First-principles data

Calculations on a C atom (bonded to 2 H, C and Al; one of 2 alike) of intact adsorbed AlEt3 on clean NiSi(010) (Pnma setting, b the shortest axis) (surface coverage 0.89 nm⁻²) with r²SCAN ΔSCF on r²SCAN+rVV10 geometries (remark: its lab check passed, but had no case like this; the thin slab distorts; the surface is metastable, as it has a lower form; at best metastable, as a reacted form is lower) yield a C 1s core-electron binding energy (CEBE) from EF on a scale anchored to one measured line of 283.03 eV. Calculations on an ordered monolayer of the silanetriol C12H12O3Si (O-H* + R-Si(OH)3 → O-Si(OH)2R* + H2O, R = biphenyl-4-yl) on silanol-terminated alpha-quartz SiO2(0001) (9.7 OH nm⁻², all geminal) (Γ = 4.87 molecules nm⁻², 2/cell) with optB88-vdW on rev-vdW-DF2 geometries (remark: this kind of calculation missed its lab check; such changes were mostly too negative; the silanes aren't cross-linked; includes a rearrangement of the surface) yield a ΔWF upon coating (vacuum-level offset, band bending not included) of -1.70 eV. With r²SCAN (VASP), we obtain for Ge substituting for In at the (111) coherent twin boundary in cubic indium monophosphide (space group F-43m, cubic) (rotation-type twin, total supercell charge +1) a QTAIM charge of Ge in the site adjacent to the fault plane of 0.7 e, a minimum Ge–P separation for the site nearest the fault plane of 2.385 Å, a Ge off-site displacement (site nearest the fault plane) of 0.01 Å, a Bader charge of Ge far from the fault of 0.7 e, a d_min(Ge–P) far from the fault of 2.382 Å and a distance of the Ge atom from its ideal site in the bulk-like region far from the fault of 0.00 Å. Calculations on a Hf atom (bonded to 6 O at 2.01 to 2.28 Å; 4.3 Å into the amorphous HfO2 from the interface) in a stack of HfO2 on In-terminated InAs(001) with PBEsol ΔSCF on HSE06 geometries (remark: atoms' shifts narrowly missed their lab check; one small model of the interface; the frozen core made Hf's shifts 21% too large in test molecules) yield a core-level shift (CLS) of Hf 4f from its mean binding energy at interior sites of the amorphous HfO2 of 0.13 eV, an initial-state contribution to the Hf 4f core-level shift relative to the mean line inside the amorphous HfO2 of 0.13 eV and a screening contribution to the Hf 4f binding energy shift relative to the average in the amorphous HfO2 interior of 0.00 eV. With optB88-vdW//r²SCAN+rVV10, we obtain for the reaction [C5H9O2]* + MoO2Cl2 → Cl* + [C5H9O2]MoO2Cl* at a full inhibitor layer of pivalic acid (bound by tBuCOOH → C5H9O2* + ½ H2; 3.9 per nm²) on bare TiN(100) (1.78 nm² cell) (remark: not checked against measurements; from a constrained structure, not a true saddle; its electronic state is in doubt; the adsorbed precursor is ionized, so this holds only at about one per cell; the reference layer relaxed to a lower form) a transition-state energy relative to the adsorbed state of 3.50 eV. With PBEsol ΔSCF on r²SCAN+rVV10 geometries, we obtain for a surface Mo atom (bonded to 10 Mo, and to Cl of the adsorbate; 0.1 Å above the adsorbate-free surface's top heavy atom; one of 3 alike) beside reacted ClF3 (split into Cl (on Mo) and 3 × F (on Mo)) on bare Mo(110) (coverage 0.89 per nm²) (remark: its lab check passed, but had no case like this; other products may be lower) a Mo 3d5/2 core-electron binding energy (CEBE) from EF on a scale anchored to one measured line of 227.74 eV and a binding energy offset of the molybdenum 3d5/2 photoemission peak from the substrate's own peak of -0.15 eV. Calculations on the elementary step SiOH* + * → OH* + Si* on Ru(0001) with r²SCAN+rVV10//rev-vdW-DF2 (remark: not checked against measurements) yield a reaction energy E_rxn, non-interacting separate adsorbates of 0.79 eV. With LAK on r²SCAN geometries, we obtain for an O vacancy holding one H (charge 0; as H on metal; the missing O was bonded to 1 In and 2 Zn; nearest metals Zn at 1.8 Å, In at 1.9 Å, Zn at 2.1 Å, Zn at 2.5 Å and Zn at 3.2 Å) in amorphous InGaZnO4 of low density (5.24 g/cm³) (remark: not checked against measurements; a learned potential made the glass; this form is never the stable one in HSE06) an In, Ga and H hyperfine-induced ESR width (SD of the full spectrum about its centre) of 95.9 mT, a standard deviation of the full EPR spectrum due to In, Ga and H hyperfine splittings excluding the largest-contributing nucleus of 9.1 mT and a spin participation ratio (as a fraction of a cell of about 170 atoms) of 0.056. Calculations on cubic elemental rhodium (space group Fm-3m, cubic) (stretched along [100] with all other stress components relaxed to a constant 8 GPa hydrostatic pressure, stress and strain in excess of their hydrostatic values) with DFT-r2SCAN (remark: run without spin, though a magnetic state lies lower at the highest stress; past the first instability in r2SCAN) yield a lateral strain normal to both the tensile axis and [010] at 12.5% elongation of -3.1 %, a lateral strain normal to both the tensile axis and [010] at 15% elongation of -3.7 %, a lateral strain normal to both the tensile axis and [010] at 17.5% elongation of -4.3 %, a lateral strain normal to both the tensile axis and [010] at 20% elongation of -4.9 %, a lateral strain normal to both the tensile axis and [010] at 22.5% elongation of -5.3 % and a lateral strain normal to both the tensile axis and [010] at 25% elongation of -5.7 %. With HSE06//r²SCAN+rVV10, we obtain for initially bare Si(111), with adatoms and rest atoms (2×2), after adsorbing 1.3 H per nm² (1.53 nm² cell) (remark: r2SCAN+rVV10 missed its lab check on level shifts) an E_HOMO of the slab (vs. vacuum level) of -4.71 eV and a slab EC relative to the vacuum level of -4.20 eV. With DFT-HSE06, we obtain for V_O-F_O in m-hafnium(IV) oxide (O sites with 3 Hf ligands, mean bond length 2.08 Å, and 3 Hf ligands, mean bond length 2.08 Å, net spin moment 1 μB when the charge is +2 and 0 μB when it is +1, metastable geometry at charge +1) (remark: the pair isn't bound at some charges; the host also self-traps holes; such barriers missed their lab check, and real ones can be far lower) a classical hole-capture energy barrier from the crossing of the configuration-coordinate curves, initial charge +1 of 1.93 eV and a Marcus hole-capture barrier, q = +1 of 1.94 eV. With PBE0-D3(BJ), we obtain for gaseous [ZrCl4]2 a molecular dipole moment of 0.00 D, a highest occupied molecular orbital (HOMO) energy of -9.49 eV, a calculated H-L gap of 6.33 eV, a zero-point vibrational energy of 28.3 kJ/mol, a S° at T = 298 K of 576 J/(mol K) and a harmonic vibrational frequency of the most intense IR band of 427 cm-1.